Simulation summary

compound & case & method & remark & Si-F distance at the transition state (a bond that the reaction forms) [Å] & O-C distance at the transition state (a bond that the reaction forms) [Å] & F-C distance at the transition state (a bond that the reaction breaks) [Å] & Si-O distance at the transition state (a bond that the reaction breaks) [Å] & lower bound on the transition state's imaginary frequency [cm-1] \\
\hline
a-SiO$_2$ surface at a coverage of 4.1 F nm⁻² & etch step (*O)3SiF + COF2(g) → (*O)2SiF2 + *OCOF (COF2 breaking the Si-O back bond), reacting Si: initial d(Si-F) = 1.56 Å, d(Si-O) = 1.61, 1.62, 1.64 Å, 1.64 Å bond broken, 1.45 nm² supercell & r2SCAN+rVV10 & one patch of a glass that a learned potential made; one site of one small amorphous model; the surface is metastable, as it has a lower form & 1.88 & 1.61 & 1.67 & 1.81 & 293 \\